Calculated properties

## gas-phase reaction ZrCl4 → ZrCl3 + Cl
a collision-limit estimate on ωB97M-V//PBE0-D3(BJ) with Lindemann falloff results
remark: not checked against measurements
upper-limit log10 k (k in s⁻¹) at 300 °C with 100 Pa of N₂ as bath gas: -26.0

## α-cristobalite SiO₂(101) slab bearing 4.9 single silanols (≡Si-OH) per square nanometer of surface, band of the bend of OH bonded to Si (the 3rd highest in wavenumber of 3 such; 3 modes per cell) at the reacting site before the step Hf-O-H* + HfCl4 → Hf-O-HfCl3* + HCl (earlier: HfCl4 binds at O-H and loses Cl as HCl, then H2O replaces the grafted group's Cl with OH, releasing HCl (three times)), 1.6 nm² supercell
r2SCAN+rVV10 results
remark: such values missed their lab check in r2SCAN+rVV10; less sure, as it couples to atoms that were held
lower end of the band's harmonic frequency range: 880 cm⁻¹
highest harmonic frequency in the band: 903 cm⁻¹
harmonic wavenumber ν̃ probed by a surface-normal electric field: 898 cm⁻¹
band position (harmonic, electric vector parallel to the surface): 892 cm⁻¹

## interstitial O in amorphous In-Ga-Zn oxide (In:Ga:Zn = 5:1:6), mean over sites
DD-PBE0 results
remark: a learned potential made the glass; not checked against measurements, and a related check on crystals missed
transition level (0/2-) below Ec: 1.02 eV
transition level (0/2-) above Ev: 1.89 eV

## bare (0001) surface of α-Al₂O₃, C atom (in C2H5Al; bonded to 3 H and C) of reacted AlEt3 (split into C2H5Al (on O) and 2 × C2H5 (on Al)), 0.73 nm⁻² coverage
r2SCAN+rVV10 results
remark: other products may be lower
bond distance R(C–H): 1.09 Å
C–C bond length: 1.54 Å
z − z(top heavy atom of the adsorbate-free surface): 3.0 Å

## amorphous InGaZnO4, In atom (bonded to 6 O; 3.58 Å from the defect) at an O vacancy holding one H (charge +1; as H on metal; the missing O was bonded to 1 In, 2 Ga and 1 Zn; nearest metals Zn at 2.0 Å, Ga at 2.2 Å, In at 2.3 Å, Zn at 3.3 Å and Ga at 3.4 Å)
HSE06 on r2SCAN geometries results
remark: such values missed their lab check, which had only other elements; a learned potential made the glass; includes a lasting rearrangement of the glass
¹¹⁵In C_Q: -239 MHz

## a-HfO₂ with OH coverage of 6.7 nm⁻², surface Hf atom (bonded to 6 O, and to F of the adsorbate; 3.1 Å below the adsorbate-free surface's top heavy atom) beside reacted XeF2 (split into Xe (with no bond to the surface) and 2 × F (on Hf)), 0.84 nm⁻² coverage
r2SCAN+rVV10 results
remark: one small patch, and a learned potential made the glass; other products may be lower
minimum Hf–O bond length: 2.10 Å
distance from Hf to its farthest bonded O neighbor: 2.37 Å
distance from surface Hf to the bonded F atom of the adsorbate: 1.96 Å

## splitting of an adsorbed O₂ molecule into 2 O adatoms on O-precovered Rh(211), initial O coverage 16.9 nm⁻², 1.07 nm² surface supercell
r2SCAN+rVV10//rev-vdW-DF2 results
remark: the same calculation in rev-vdW-DF2 missed its lab check on clean surfaces' barriers; the surface itself rearranges; an adsorbed state may be short-lived; the layer has a lower arrangement that the search missed; the energy of spin polarization is rev-vdW-DF2's; may include a further rebuilding of the surface; the layer is metastable; the products may have a lower form, or attract; the slab's lower magnetic state isn't used
reverse activation barrier from the separately adsorbed products: 0.71 eV

## Si₃₂C₁₆O₄₈H₃₂ model of organosilicate glass (SiCOH) in which one bridge in four is CH₂, reaction Si-O + H2 → Si-H + H-O of one molecule with one Si-O bond, one bond chosen for product stability, 1.62 Å long, coordination 4 O at the attacked Si and 2 Si at the leaving O, angle at that O 162°
r2SCAN+rVV10 results
remark: this method missed its lab check on reaction energies; the glass is a bond-switching model
reaction energy ΔE referenced to the isolated molecule and the bare glass, negative if favorable: 0.81 eV

## clean W(110) vs. a-Si₃N₄ bearing 4.3 NH₂/nm² and 4.3 NH/nm², initial uptake of HfI4 after the inhibitor acetylacetone (enol) (100 Pa; a full layer wherever it stays), partial pressure of the precursor: 10 Pa
transition-state theory on rev-vdW-DF2//r2SCAN+rVV10 (no better than guessing on published processes) results
remark: this method missed its lab check on sticking probabilities; first steps on ideal surfaces, not a film's selectivity; one patch of a glass that a learned potential made; the limits are for a further step that takes 1 s or no time; the slab has a lower form; this approach missed its lab check on selectivity; uptake on Si3N4 may be too high
minimum log10 ratio of the uptake rate on W(110) to that on Si₃N₄ at 350 °C: -17.6
maximum log10 ratio of uptake rates, W(110) over Si₃N₄, at 350 °C (upper bound): -15.3

## the product complex of the gas-phase reaction Hf(N(CH3)2)3Cp + HOSiH2OSiH2OH → Hf(OSiH2OSiH2OH)(N(CH3)2)2Cp + HN(CH3)2, singlet; second reactant: a molecular model of a pair of neighbouring silanols; surface modeled: silica
ωB97X-D3(BJ) results
ΔS(298 K, 1 bar) relative to separated reactants: -244.3 J/(mol K)
net Hirshfeld charge on the first reactant moiety: 0.36 e

## initially bare Si0.5Ge0.5(100), with buckled dimers (p(2×2)), after adsorbing 4.9 HF per nm², reaction HF(g) → HF(surface, split or whole), surface unit cell of 1.23 nm²
RPBE//r2SCAN+rVV10 results
remark: r2SCAN+rVV10 missed its lab check on metals; a rebuilt layer, which a real surface needn't reach; one random arrangement of the alloy
mean reaction energy between zero coverage and this coverage: -1.80 eV
incremental reaction energy, averaged from 3.3 per nm² up to this coverage: -1.28 eV

## gaseous CrS3, name: chromium trisulfide
ωB97M-V without VV10//ωB97X-D3(BJ) results
remark: spin-contaminated
total dipole moment: 0.75 D

## dissociation of adsorbed N₂ into 2 N adatoms on Ir(111) with NH preadsorbed at 3.9 nm⁻², 1.03 nm² surface supercell
harmonic transition-state theory on optB88-vdW//rev-vdW-DF2 results
remark: the same calculation in rev-vdW-DF2 missed its lab check on clean surfaces' barriers; the layer rearranges into a lower form than its reference; the barrier may be far too high, as the path may not begin at the reactant's lowest pose; counts from the reactant's rearranged layer; the top may be too high, as its layer is in a higher form than the reactant's; the search may have missed a lower arrangement of the layer
log10 of the rate constant of the forward reaction in s⁻¹ at 200 °C: -19.2
log10 of the rate constant of the forward reaction in s⁻¹ at 300 °C: -13.7
log10 of the rate constant of the forward reaction in s⁻¹ at 400 °C: -9.9
log10 of the backward rate constant in site⁻¹ s⁻¹ at 300 °C and unit coverages: -7.8

## β-Si₃N₄, Si–vacancy complex (Si_N–V_N), on N bonded to 3 Si at 1.73 Å on average and N bonded to 3 Si at 1.74 Å on average, magnetization 1 μB per cell at charge +1 and 0 μB per cell at charge 0, not the lowest-energy form at charge 0
HSE06 + one-dimensional multiphonon theory results
remark: from an extrapolated curve; such values missed their lab check badly, and real capture can be far faster
hole capture cross section by direct multiphonon emission at room temperature for the defect in charge state 0: 1.2e-17 cm²
hole capture cross section by direct multiphonon emission at 150 K for the defect in charge state 0: 1.1e-17 cm²
hole capture cross section by direct multiphonon emission at 450 K for the defect in charge state 0: 1.9e-17 cm²
Cp (300 K, direct multiphonon capture, defect charge q = 0 before capture): 1.4e-10 cm³/s
local Arrhenius activation energy of the cross-section for capturing a hole at charge 0, near 300 K: 0.02 eV

## MoO₂I* on Si-terminated Mo₅Si₃(110)
r2SCAN+rVV10//rev-vdW-DF2 results
remark: the same calculation in rev-vdW-DF2 missed its lab check
binding energy to the surface (negative if bound): -4.83 eV
E_form using solid Mo and HI, H₂O and H₂ gases as references: -2.93 eV

## (0001)-oriented wurtzite ZnO between short-circuited tantalum-terminated TaN(111) electrodes, thickness 8 cation planes, NaCl-type TaN strained to the film, monodomain
r2SCAN+rVV10 results
remark: not checked against measurements; an interface reacted; carriers spilled into the film in r2SCAN+rVV10, so barriers and fields reflect a pinned band edge, not the interface
P⊥(mid-film)/P⊥(bulk): 100 %

## diamond-cubic Ge (space group Fd3̄m), Bi–vacancy complex (Bi_Ge–V_Ge), spin-polarized, total moment 1 μB at charge state -2 and 0 μB at charge state -3
DD-r2SCAN results
remark: depends on the cell's size; such values missed their lab check
relaxation energy in charge state -2, from the equilibrium geometry of charge state -3: 0.03 eV
S (q = -2, from the q = -3 geometry): 3.0
effective vibrational energy ħΩ of the charge -2 state along the -2/-3 configuration coordinate: 11 meV
relaxation energy in charge state -3, from the equilibrium geometry of charge state -2: 0.04 eV
S (q = -3, from the q = -2 geometry): 3.3
effective vibrational energy ħΩ of the charge -3 state along the -2/-3 configuration coordinate: 13 meV

## amorphous In-Ga-Zn oxide (In:Ga:Zn = 1:4:1), O atom (bonded to 3 Ga; 2.61 Å from the defect) at interstitial H (charge -1; as H on metal; nearest metals Ga at 1.6 Å, Ga at 2.5 Å, In at 2.7 Å, Ga at 2.9 Å and Ga at 3.4 Å)
HSE06 on r2SCAN geometries results
remark: such values missed their lab check; a learned potential made the glass; usually not the lowest form at this charge
¹⁷O quadrupole coupling constant (C_Q): -3.94 MHz

## tetragonal (P42/nmc) Hf0.5Zr0.5O2 with Sm on 12.5% of the cation sites and compensating vacancies on 3.12% of the O sites, stress-free, one quasi-random Hf14Zr14Sm4O62 cell
DFT-PBEsol results
remark: not checked against measurements; the tetragonal cell is distorted, and is tetragonal only on average; nearer to cubic than to tetragonal
direction-averaged optical permittivity: 5.26

## the gas-phase reaction Ti(C5Me5)(OMe)3 + H2O → Ti(C5Me5)(OH)(OMe)2 + MeOH
transition-state theory on ωB97M-V//PBE0-D3(BJ) results
remark: not checked against measurements; the barrier from the reactants' complex may be much higher
decadic logarithm of the rate per molecule (s⁻¹) at T = 200 °C with 100 Pa of the co-reactant: -0.9
decadic logarithm of the rate per molecule (s⁻¹) at T = 300 °C with 100 Pa of the co-reactant: -0.4
decadic logarithm of the rate per molecule (s⁻¹) at T = 400 °C with 100 Pa of the co-reactant: -0.1

## hexagonal La2O3 (space group P-3m1), Sb on La's site, charge -2, on the O site with 4 La at 2.37 to 2.45 Å, atom: Sb with 3 O at 2.17 to 2.30 Å, part of the defect
DFT-r2SCAN results
ground-state partial charge on antimony from Bader analysis: 0.70 e

## one Sn atom on a free-standing h-BN sheet, one layer thick, with a 21.8° grain boundary built from 5-7 dislocation cores with B-B bonds
HSE06+rVV10 on r2SCAN+rVV10 geometries results
remark: not checked against measurements
top-to-bottom penetration barrier (Eb) from the as-landed adsorbed state: 6.16 eV
Ea for penetration of the sheet from below, from the landing site: 5.93 eV

## interstitial O in a Pt(111)/m-HfO₂(010)/Pt(111) stack, at a depth of 2.9 Å into the electrode from interface 1, 9.4×10¹³ cm⁻²
LAK results
remark: one site in one model; run without spin
net Bader charge of the O atom: -0.89 e

## the transition state of the gas-phase protolysis SiH2I2 + HCl → SiH2ClI + HI, singlet path
ωB97X-D3(BJ) results
imag. freq. (abs. value): 229 cm⁻¹
net Hirshfeld charge on the first reactant moiety: -0.22 e

## RuSi (space group Pm3̄m), randomly placed interstitial O atoms, N_defects/N_sites = 2.8/100
DFT-PBEsol results
typical O–O NN distance: 4.50 Å
typical separation of O from its nearest Ru neighbour: 2.03 Å
typical separation of O from its nearest Si neighbour: 1.77 Å
typical Ru–Ru NN distance: 2.88 Å
typical separation of Ru from its nearest Si neighbour: 2.46 Å
typical Si–Si NN distance: 2.87 Å

## gaseous CFBrI, name: bromofluoroiodomethyl radical
CCSD(T)//ωB97X-D3(BJ) results
AIE: 7.81 eV

## gas-phase reaction Ti(NMe2)4 + H2S → Ti(NMe2)3(SH) + HNMe2
transition-state theory on r2SCAN-D4//PBE0-D3(BJ) results
remark: not checked against measurements; the barrier from the reactants' complex may be much higher
decadic logarithm of the rate per molecule (s⁻¹) at T = 200 °C with 100 Pa of the co-reactant: 3.5
decadic logarithm of the rate per molecule (s⁻¹) at T = 300 °C with 100 Pa of the co-reactant: 3.3
decadic logarithm of the rate per molecule (s⁻¹) at T = 400 °C with 100 Pa of the co-reactant: 3.2

## InP (space group F4̄3m), perfect 60° dislocation, Burgers vector 1/2⟨110⟩, line along ⟨110⟩, glide plane (111), core structure: glide set, with a 5/7 ring and a single period, dipole array with cores 20 Å apart
dielectric-dependent r2SCAN hybrid on r2SCAN geometries results
remark: not checked against measurements
dislocation line energy (core + elastic), average of the In and P cores: 0.848 eV/Å

## the reaction AlHCl2* → AlHCl* + Cl* on Al/Ir-terminated IrAl(110)
rev-vdW-DF2 results
remark: this method missed its lab check
transition-state energy relative to the gas-phase reactant: -2.70 eV

## self-trapped hole center in the peroxide configuration (q = +2) in amorphous In-Ga-Zn oxide (2:3:1 cation ratio), on atoms within a few Å of an O site at the top of the valence band, originally bonded to Ga at 1.86 Å, Zn at 1.88 Å, In at 2.06 Å, Fermi level at the conduction band minimum, against the perfect film
DFT-HSE06 results
remark: a learned potential made the glass; not checked against measurements, and a related check on crystals missed; one site in one model; includes a lasting rearrangement of the glass
defect formation energy, q = +2: 3.84 eV

## perovskite modification of LaAlO₃, (111)-oriented film under +2% biaxial strain, space group R3̄c
r2SCAN+rVV10 results
remark: not checked against measurements
O contribution to the valence band maximum: 0.95
La-projected weight of the conduction band edge: 0.87
O-projected weight of the conduction band edge: 0.13

## monoclinic P21/c phase of Hf₀.₅Zr₀.₅O₂ with 6.25 cat.% Si and an uncompensated O-vacancy site fraction of 3.12%, relaxed lattice parameters and positions (zero stress), one Hf₁₅Zr₁₅Si₂O₆₂ SQS, no configurational averaging
r2SCAN+rVV10 results
average QTAIM atomic charge of Si: 2.21 e
average QTAIM atomic charge of Hf: 2.71 e
average QTAIM atomic charge of Zr: 2.64 e
average QTAIM atomic charge of O: -1.37 e